Calculated properties

Formula, Symmetry, Case, Method, Result
TaRh2Ga, I4/mmm, -, WC, "near-Fermi-level density of states (DOS, window half-width ≈ 0.2 eV) 0.407 states/eV per atom; mean magnitude of the group velocity on the Fermi surface 3.334 10⁵ m/s"
monoclinic SnMoSe4, Cm, -, optPBE-vdW, "near-Fermi-level density of states (DOS, window half-width ≈ 0.2 eV) 0.487 states/eV per atom"
Hf3Si2, P4/mbm, -2% biaxial strain in the (110) plane, HSE03, "near-Fermi-level density of states (DOS, window half-width ≈ 0.2 eV) 0.568 states/eV per atom; E_strained − E_unstrained 13.70 meV/atom; ⟨σ∥⟩ (tension positive) -6.127 GPa"
orthorhombic NbTiVSi6, Fmm2, -, N12, "near-Fermi-level density of states (DOS, window half-width ≈ 0.2 eV) 0.484 states/eV per atom"
Ti2Nb2CN3, Imm2, -, DFT-HSE06, "near-Fermi-level density of states (DOS, window half-width ≈ 0.2 eV) 0.320 states/eV per atom"
Hf2TiTe6, P-3m1, +2% biaxial strain in the (0001) plane, r2SCAN+D3(BJ)-ATM, "near-Fermi-level density of states (DOS, window half-width ≈ 0.2 eV) 0.270 states/eV per atom; E_strained − E_unstrained 6.799 meV/atom; ⟨σ∥⟩ (tension positive) 1.690 GPa"
YRu2GeP, I4mm, -, DFT (LDA), "near-Fermi-level density of states (DOS, window half-width ≈ 0.2 eV) 0.350 states/eV per atom"
tetragonal Ti2InSb3, P-4m2, -, DFT-PBEsol, "near-Fermi-level density of states (DOS, window half-width ≈ 0.2 eV) 0.546 states/eV per atom; G_Hill 58.87 GPa; isotropic Young's modulus in the Voigt–Reuss–Hill (VRH) scheme 146.1 GPa; elastic stiffness c11 161.9 GPa; elastic stiffness c12 72.11 GPa; elastic stiffness c13 49.24 GPa"
tetragonal Ti3MoCu2, P4/mmm, -, DFT-r2SCAN, "near-Fermi-level density of states (DOS, window half-width ≈ 0.2 eV) 1.135 states/eV per atom; unscreened plasma energy averaged over polarisation directions 4.288 eV; ħω_p,ab 4.551 eV; bare c-axis plasma frequency ωp,c 3.708 eV; directionally averaged resistivity–mean free path product 9.139 10⁻¹⁶ Ω m²; ρ0λ within the basal plane 7.814 10⁻¹⁶ Ω m²"
tetragonal V2Al, I4/mmm, -, r2SCAN+SOC, "near-Fermi-level density of states (DOS, window half-width ≈ 0.2 eV) 0.829 states/eV per atom; mean magnitude of the group velocity on the Fermi surface 3.024 10⁵ m/s"
Si2Sn, P4/nmm, -, DFT-r2SCAN, "near-Fermi-level density of states (DOS, window half-width ≈ 0.2 eV) 0.276 states/eV per atom"
PtPd2, P-3m1, "+3% biaxial strain in the (0001) plane, other dimensions held", DFT-r2SCAN, "near-Fermi-level density of states (DOS, window half-width ≈ 0.2 eV) 1.991 states/eV per atom; mean magnitude of the group velocity on the Fermi surface 2.885 10⁵ m/s; E_strained − E_unstrained 37.05 meV/atom; ⟨σ∥⟩ (tension positive) 11.89 GPa"